Cd3HgTe4 in I-42m, Te_Hg defect; r2SCAN+rVV10 with HSE06 band edges (remark: further charges may be stable); number of unpaired spins in charge state +2 0.00; number of unpaired spins in charge state +1 1; number of unpaired spins in charge state 0 0.00; number of unpaired spins in charge state -2 0.00
rubidium hexachloroplatinate(IV) (Rb2PtCl6) in Fm-3m, Rb_Pt defect; r2SCAN+rVV10 with HSE06 band edges; number of unpaired spins in charge state +2 1; number of unpaired spins in charge state +1 0.00; number of unpaired spins in charge state -1 0.00; number of unpaired spins in charge state -2 1; number of unpaired spins in charge state -3 0.00